First-principles data

We ran RPBE on diffusion of the interstitial O along the metastable form of the coincidence interface of Al3Sc(111) with N-terminated wurtzite AlN(000-1) (matched at 4:13 surface cells, rotated by 13.9°, AlN strained by 3.2% and 3.2%) (remark: the same calculation in r2SCAN missed its lab check; an idealized interface; the clean interface may be only metastable) and found that its segregation energy from the same defect in bulk Al3Sc (negative if bound) is -1.91 eV.
When the gas-phase ligand exchange MoH2(EtCp)2 + AlCl3 → MoH(EtCp)2Cl + AlHCl2 is calculated with PW6B95-D3(BJ)//ωB97X-D3(BJ) (remark: not checked against measurements), the reaction enthalpy at 298 K is 73.0 kJ/mol.
We ran r2SCAN+rVV10 on perovskite SrTiO3 with 2 Na for Sr and 1 O vacancy in 8 formula units (lowest arrangement found, stress-free, space group P1, pseudocubic axes a ≤ b ≤ c) (remark: not checked against measurements; its symmetry isn't settled) and found that its lattice constant a is 3.873 Å, its lattice constant b is 3.874 Å, its lattice constant c is 3.902 Å, its volume per formula unit is 58.54 Å³, its mean bond angle at the anions that join octahedra is 171.1 degrees and its largest deviation of a cell angle from 90° is 0.1 degrees.
We ran PBEsol on r2SCAN geometries on Y at an Ti site in a-TiB2 (site average) (remark: not checked against measurements; a learned potential made the glass; sites were chosen for an easy hop of the host's atom) and found that its binding energy to a neighbouring Ti vacancy (positive if they attract) is 0.61 eV and its activation energy of the vacancy hop relative to Ti's own (barrier difference less binding) is -1.38 eV.